When Zr4FePt in I422 is calculated with DFT (r2SCAN), the shear modulus μ is 21 GPa and the Young's modulus E is 59 GPa.